DFT results

We ran GFN1-xTB (tight binding) on Si₃CGe₂ (Cm, no. 8) and found that its D(E) averaged from about 0.4 eV below to about 0.4 eV above EF is 0.135 states/eV per atom.